We ran WC on the Ni1 P3 Si2(100) surface (Imm2, no. 44) (5.2 Å slab) (remark: doubtful) and found that its work function Φ is 5.0 eV.

When C1 N4 Nb1 Ti4 (I4/mmm, no. 139) is calculated with PBEsol, the elastic stiffness c33 is 653.8 GPa, the elastic stiffness c44 is 169.7 GPa, the Poisson's ratio (Voigt–Reuss–Hill average) is 0.226, the speed of sound (longitudinal, polycrystalline) is 9.738 km s⁻¹, the transverse elastic wave velocity in the polycrystal is 5.797 km s⁻¹ and the elastic-constant Debye temperature TD is 896.2 K.

When the Cu1 S3 Sc1 Sn1(110) surface (Cmc2_1, no. 36) (3.6 Å slab) is calculated with TM, the VBM depth below vacuum is 5.0 eV.

We ran r2SCAN on Pb3 Se2 Sn1 Te2 (Fmm2, no. 42) (remark: doubtful: the gap is so narrow that the bands may be inverted) and found that its reciprocal of the direction-averaged inverse hole effective mass is 0.143 m_0.